Calculated properties

When Mo4W2Nb3 (space group P-3m1) is calculated with r2SCAN, the atomic volume is 16.4 Å^3/atom.